Within DFT-PBEsol, the TlAlPAs(11-20) surface (space group P3m1, No. 156) (t_film = 6.2 Å) is found to have an E_vac − E_VBM of 5.25 eV. A 2D slab of Cd2HgCl6 (space group C2/m, No. 12) (2L) was studied in DFT (LDA), where its E_vac − E_VBM equals 7.70 eV. A 2D slab of ordered Mo0.5W0.5S2 was studied in DFT-HSE06, where its E_vac − E_VBM equals 6.19 eV. Within PBE+D3, a sheet of δ-GaSe (space group P63mc) (4 layers) (remark: doubtful) is found to have an E_vac − E_VBM of 5.20 eV. In the lab, GaSe (phase not stated) shows an ionisation energy of 5.4 eV. the ordered Zr0.5Ti0.5O2(100) surface (space group C2/m, No. 12) (t_film = 15.4 Å) was studied in DFT-PBE, where its E_vac − E_VBM equals 6.00 eV. Within DFT-PBEsol, the (11-20) surface of SnSi3 (space group R3m) (4.0 Å film, hydrogen-capped) is found to have an E_vac − E_VBM of 5.03 eV. Within PBE0@PBE, the CsCl-type CsI(110) surface (space group Pm-3m, No. 221) (t_film = 9.6 Å) is found to have an E_vac − E_VBM of 5.98 eV. When CsI (Pm-3m) is measured, the ionisation energy is 6.4 eV (photoemission threshold). the BiSbSe3(100) surface (space group Pnma, No. 62) (t_film = 11.6 Å) was studied in DFT-PBEsol, where its E_vac − E_VBM equals 5.23 eV. Within HSE03, the (11-20) surface of AlBN2 (space group R3m) (4.3 Å film) is found to have an E_vac − E_VBM of 5.44 eV. the ordered AlP0.5As0.5(010) surface (space group Cm, No. 8) (t_film = 4.0 Å) was studied in PBE+D3, where its E_vac − E_VBM equals 5.66 eV. Within DFT-PBEsol, the BaAgAs(11-20) surface (space group P63/mmc, No. 194) (t_film = 9.1 Å) is found to have an E_vac − E_VBM of 3.44 eV. A sheet of BiSb3Te6 (space group Cm) (1 layer) was studied in PBE+D3(BJ), where its E_vac − E_VBM equals 5.02 eV.